Computed values

compound & symmetry & theory & E_onset (direct absorption, α = 1/μm) [eV] & calculated blueshift of the absorption onset from the bandgap [eV] & E_onset (direct absorption, α = 10/μm) [eV] & coefficient of direct absorption for 589 nm light [per μm] & ideal PCE at 0.5 μm absorber thickness (direct transitions only) [%] \\
\hline
ordered Rb2AuBr0.5Cl0.5 & P2/m, #10 & r²SCAN+rVV10 shifted to the HSE06 gap & 3.50 & 0.24 & 3.62 & 0.00 & 1.2 \\
Ba3P6O6N8 & P-3, #147 & r²SCAN shifted to the HSE06 gap & 6.37 & 0.34 & 7.11 & 0.00 & 0.0 \\
ZnTi2Sn2O7 & C2/c, #15 & r²SCAN+rVV10 shifted to the HSE06 gap & 4.24 & 0.40 & 4.34 & 0.00 & 0.0 \\
NaCdPS4 & I-4, #82 & r²SCAN+rVV10 shifted to the HSE06 gap & 4.41 & 0.40 & 4.82 & 0.00 & 0.0 \\
C14H30CoN2O16 & P-1 & r²SCAN+U+rVV10 shifted to the HSE06 gap & 4.04 & 0.07 & 4.52 & 0.00 & 0.0 \\
KAs4O6I & P6/mmm, #191 & r²SCAN+rVV10 shifted to the HSE06 gap & 4.29 & 0.65 & 4.36 & 0.00 & 0.0 \\
Rb4TlI5 & Immm & r²SCAN shifted to the HSE06 gap+SOC & 3.60 & 0.04 & 3.68 & 0.00 & 0.9 \\
Li2CaCdCl6 & R3, #146 & r²SCAN shifted to the HSE06 gap & 5.80 & 0.07 & 6.14 & 0.00 & 0.0 \\